Simulation summary

[r²SCAN] Ga at the Σ9 (114)[1-10] symmetric tilt grain boundary in bcc Mo, substituting for Mo 1.5 Å from the boundary plane, one solute atom per 0.84 nm² (remark: this method missed its lab check): segregation energy ΔE_seg from a bulk Mo substitutional site (negative if bound) = -0.35 eV
[r²SCAN] yttrium at the coincidence-lattice interface between the (001) faces of Mo and TiN, most open Mo site substituted (one solute per 0.79 nm²), 8:9 commensurate cells, misorientation 45°, TiN strains -0.7% and -0.7% (remark: not checked against measurements; an idealized interface, with no sites tried inside the TiN): segregation energy ΔE_seg from a bulk Mo substitutional site (negative if bound) = -2.63 eV